{"formula": "SrPd2PAs", "sg": "P4mm", "case": "K substituting for Sr, 16.7% K", "xc": "DFT (PBE)", "density of states N(E) averaged over approximately E_F ± 0.4 eV [states/eV per atom]": 0.398}
{"formula": "IrNiAs", "sg": "P4/nmm", "xc": "DFT (PBE)", "density of states N(E) averaged over approximately E_F ± 0.4 eV [states/eV per atom]": 0.267}